Simulation summary

r2SCAN gives Y11Cu4In9 (Cmmm, #65) an avg. Bader vol. (Y) of 17.7 Å³, an avg. Bader vol. (Cu) of 23.0 Å³ and an avg. Bader vol. (In) of 32.7 Å³.

r2SCAN predicts that Mn5Si (P4/mmm) has an avg. Bader vol. (Mn) of 13.1 Å³ and an avg. Bader vol. (Si) of 13.0 Å³.

r2SCAN predicts that Sr2PdZn2 (C2/m) has an avg. Bader vol. (Sr) of 22.1 Å³, an avg. Bader vol. (Pd) of 29.2 Å³ and an avg. Bader vol. (Zn) of 28.6 Å³.

r2SCAN gives Sc2ZnGa5 (Pbam, #55) an avg. Bader vol. (Sc) of 11.1 Å³, an avg. Bader vol. (Zn) of 16.4 Å³ and an avg. Bader vol. (Ga) of 18.8 Å³.

r2SCAN gives ScInS2 (R3m, #160) an avg. Bader vol. (Sc) of 10.1 Å³, an avg. Bader vol. (In) of 26.2 Å³ and an avg. Bader vol. (S) of 27.3 Å³.

r2SCAN predicts that Ca2LaPd (Cmcm) has an avg. Bader vol. (Ca) of 19.2 Å³, an avg. Bader vol. (La) of 46.4 Å³ and an avg. Bader vol. (Pd) of 44.2 Å³.

r²SCAN+U predicts that BiMnTeO6 (P21/c, #14) has an avg. Bader vol. (Bi) of 18.1 Å³, an avg. Bader vol. (Mn) of 8.0 Å³, an avg. Bader vol. (Te) of 8.5 Å³ and an avg. Bader vol. (O) of 13.8 Å³.

r2SCAN gives Ag5TeO5 (C2/m, #12) an avg. Bader vol. (Ag) of 19.1 Å³, an avg. Bader vol. (Te) of 8.5 Å³ and an avg. Bader vol. (O) of 11.9 Å³.

r²SCAN+U predicts that LiCuPu2O8 (Cmmm) has an avg. Bader vol. (Li) of 3.1 Å³, an avg. Bader vol. (Cu) of 9.2 Å³, an avg. Bader vol. (Pu) of 13.7 Å³ and an avg. Bader vol. (O) of 12.9 Å³.

r2SCAN predicts that CaIn6Sn (P4/mmm, #123) has an avg. Bader vol. (Ca) of 15.1 Å³, an avg. Bader vol. (In) of 28.2 Å³ and an avg. Bader vol. (Sn) of 27.7 Å³.

r²SCAN+rVV10 predicts that TlSbCl6 (C2/c, #15) has an avg. Bader vol. (Tl) of 31.1 Å³, an avg. Bader vol. (Sb) of 12.2 Å³ and an avg. Bader vol. (Cl) of 28.1 Å³.

r²SCAN+rVV10 predicts that C8H20AlN3 (P-1, #2) has an avg. Bader vol. (N) of 10.4 Å³, an avg. Bader vol. (H) of 6.8 Å³, an avg. Bader vol. (Al) of 4.7 Å³ and an avg. Bader vol. (C) of 9.8 Å³.